Computed values

r²SCAN+U gives V21Li9O40 in I-4, tetragonal a magnetic moment of 0.49 μB per atom.
r2SCAN meta-GGA predicts that In2MgAc in Pnma, orthorhombic has a magnetic moment of 0.00 μB per atom.